First-principles data

crystal  symmetry  case  method  remark  result  measured
AgBi3O4Br2  No. 38  Sn_{Bi} (site 2 of 3), 1/9 substitution  r²SCAN  -  net spin magnetization integrated over the cell 1 μ_B; maximum atom-resolved spin moment 0.178 μ_B  -
monoclinic In2Ge2O7  -  -  DD-r²SCANH  -  calculated largest energy gap near the Fermi level 5.254 eV; calculated occupied-unoccupied gap 5.254 eV  band gap = 4.43 eV
Ti4AuIn3  No. 123  -  r²SCAN  -  a-axis lattice constant 2.979 Å; unit cell dimension c 16.58 Å; volumetric mass density 8.274 g/cm³; avg. NN distance rNN 2.923 Å; minimum interatomic distance 2.830 Å  -
MgMnC2O6  No. 148  N_{O}, 1/18 substitution  B3LYP  doubtful  calculated largest energy gap near the Fermi level 2.433 eV  -
θ-Al2Cu  No. 140  Mn_{Cu}, 25% Mn doping  r²SCAN  -  near-Fermi-level density of states (DOS, window half-width ≈ 0.4 eV) 0.395 states/eV per atom; spin polarization ratio near the Fermi energy -16.30 %; net spin magnetization integrated over the cell 2.688 μ_B; maximum atom-resolved spin moment 2.770 μ_B  -
TaCo3  No. 139  (100) face, 3.6 Å slab  BEEF-vdW  -  near-Fermi-level density of states (DOS, window half-width ≈ 0.2 eV) 1.575 states/eV per atom; spin polarization ratio near the Fermi energy -35.70 %; maximum atom-resolved spin moment 1.320 μ_B  -
In2BP3  No. 119  (100) face, 5.6 Å slab  mTASK  -  E_vac − EF 4.71 eV  -
Tl2GeF6  No. 164  (11-20) face, 8.7 Å slab  HSE06  -  IP 8.54 eV  -
BaIrAs2  No. 63  (001) face, 4.5 Å slab  SOGGA  doubtful: it includes the strain energy of another functional's geometry  specific surface energy 0.73 J/m^2  -
Ta2NbW5  No. 139  -  PBEsol  -  lowest zone-centre optic mode frequency (negative when imaginary) 126.4 cm-1  -
MgRuAs  No. 189  (10-10) face, 17.3 Å slab  rMS-RPBEl  -  E_vac − EF 4.06 eV  -
Mn5Co6Si  No. 71  -  r²SCAN  -  near-Fermi-level density of states (DOS, window half-width ≈ 0.4 eV) 0.580 states/eV per atom; spin polarization ratio near the Fermi energy 71.60 %; maximum atom-resolved spin moment 3.139 μ_B  -
TiNbSi  No. 189  -  HSE06  doubtful: it includes the strain energy of another functional's geometry  formation enthalpy -0.78 eV per atom  -
Ni5AlSe2  -  sheet  SCAN+rVV10  -  near-Fermi-level density of states (DOS, window half-width ≈ 0.4 eV) 0.480 states/eV per atom  -
Rb2SiS3  C2/m  Sr substituting for Rb (5-fold site), 1 in 12  r²SCAN+rVV10  -  calculated largest energy gap near the Fermi level 3.145 eV; calculated occupied-unoccupied gap 0.000 eV  -
Hf3NbC2Si2  No. 156  (11-20) face, 8.0 Å slab  TM  doubtful: it includes the strain energy of another functional's geometry  specific surface energy 2.59 J/m^2  -
Sr3PtSn3  P-1  Al substituting for Sn (next to 1 Pt and 1 Sn), 1 in 12  r²SCAN  -  substitution energy 0.94 eV  -
Ti7RhAl4C4  Aem2  far pair  MS-PBEl  doubtful: it includes the strain energy of another functional's geometry  pair interaction energy (negative = attractive) 0.206 eV  -
BeCdSSe  No. 156  V_{Cd}^0, 36-atom supercell, referenced to the pure elements  r²SCAN  -  energy of formation 1.95 eV  -
TiV3In2  No. 38  -  AM05  doubtful: it includes the strain energy of another functional's geometry  formation energy referenced to the I4/mmm phases of V2In and Ti2In 44.73 meV/atom  -
Lu6Al2N  No. 225  -  PBEsol  -  max. Γ phonon freq. (computed cell) 425.3 cm-1; polycrystalline Poisson's ratio ν (Hill average) 0.219; speed of sound (longitudinal, polycrystalline) 3.868 km/s; speed of sound (shear waves, polycrystal) 2.321 km/s; Debye temperature derived from elastic moduli 274.8 K  -
ZnTe  No. 164  Zn_{i}^0, supercell of 36 atoms  r²SCAN+D3(BJ)  -  net spin magnetization integrated over the cell 0.000 μ_B; maximum atom-resolved spin moment 0.000 μ_B  -
Li2CaBr4  No. 12  (010) face, 8.5 Å slab  r²SCAN  -  E_vac − E_CBM 1.99 eV  -
WReSSe3  Pmn21  sheet, 1 layer  rVV10  doubtful: the cells may differ in a second way, such as a distortion that only some of them made, so their differences needn't come from the stated change  cleavage energy 0.50 J/m^2  -